DFT results

formula	space group	functional	min. optical phonon freq. at Γ (imag. as negative) [cm^-1]
CuAu-ordered In₀.₅Ga₀.₅Sb	P4̄m2	DFT (r2SCAN)	37.48